Simulation summary

At the LAK on r2SCAN geometries level, an O atom (neighbours Zn at 1.90 Å (which has 4 O), In at 2.07 Å (5 O), In at 2.08 Å (4 O); 2.48 Å from the defect) at an O vacancy holding two H (charge +1; as two H on metals; the missing O was bonded to 2 In and 1 Ga; nearest metals Ga at 1.7 Å, In at 2.0 Å, In at 2.4 Å, Ga at 3.3 Å and Zn at 3.9 Å) in InGaZnO4 (amorphous, low density, 4.75 g/cm³) (remark: a learned potential made the glass; the structure isn't a minimum in HSE06; this form is never the stable one in HSE06) shows an isotropic ¹⁷O hyperfine coupling of -39.3 MHz, a principal ¹⁷O hyperfine value (smallest in size) of -30.4 MHz, a principal ¹⁷O hyperfine value (middle in size) of -31.2 MHz and a principal ¹⁷O hyperfine value (largest in size) of -56.2 MHz.